DFT results

1. NiRu4Y5(110) slab (space group P4/mmm), 7.1 Å film: HSE06 hybrid DFT density of states within about 0.2 eV of the Fermi level 0.695 states/eV per atom
2. AlTa2Zr3C2 (space group P3m1): HISS density of states within about 0.2 eV of the Fermi level 0.503 states/eV per atom
3. CoLa3(001) slab (space group Pnma), 13.0 Å film: DFT (PBEsol) density of states within about 0.2 eV of the Fermi level 1.198 states/eV per atom
4. Sc3CuAl2 (space group P4/mmm): r2SCAN meta-GGA density of states within about 0.2 eV of the Fermi level 0.600 states/eV per atom
5. V5Ti (space group Cmmm): HSE06 hybrid DFT density of states within about 0.2 eV of the Fermi level 1.162 states/eV per atom
6. La2O (space group P4/mmm): r2SCAN+SOC density of states within about 0.2 eV of the Fermi level 0.923 states/eV per atom, mean Fermi velocity 4.146 10⁵ m/s
7. CrB-type YGe (space group Cmcm), (100) surface, 6.4 Å film: HSE06 hybrid DFT density of states within about 0.2 eV of the Fermi level 0.875 states/eV per atom
8. AgAuHf (space group P4/mmm): SOGGA density of states within about 0.2 eV of the Fermi level 0.504 states/eV per atom
9. ZnLa3N(11-20) slab (space group R-3c), 3.5 Å film: r2SCAN meta-GGA density of states within about 0.2 eV of the Fermi level 0.807 states/eV per atom
10. MoV11(001) slab (space group Immm), 12.6 Å film: r2SCAN meta-GGA density of states within about 0.2 eV of the Fermi level 1.519 states/eV per atom
11. RuCaP, film, in (100) orientation,, about 12 Å thick (on the ordered crystal's own axes): DFT (PBEsol) density of states within about 0.2 eV of the Fermi level 0.762 states/eV per atom
12. Ru3MnV2(101) slab (space group P4/mmm), 8.5 Å film: DFT (PBEsol) (remark: not the ground state) density of states within about 0.2 eV of the Fermi level 1.021 states/eV per atom, spin polarisation near the Fermi level -10.24 %, largest spin moment on one atom 3.592 μB